- Ag$_{7}$Cu (space group R$\bar{3}$m, no. 166), (0001) biaxial strain, ε$_{∥}$ = -3%, ε$_{⊥}$ = 0: MEAM (force field) energy difference ΔE with respect to the unstrained lattice 26.83 meV atom⁻¹, mean in-plane stress (negative in compression) -9.630 GPa
- GeSi7C2 (space group R3m), -1.5% biaxial strain in the (11-20) plane, other dimensions held: SevenNet-0 (machine-learned potential) energy difference ΔE with respect to the unstrained lattice 6.322 meV atom⁻¹, mean in-plane stress (negative in compression) -4.299 GPa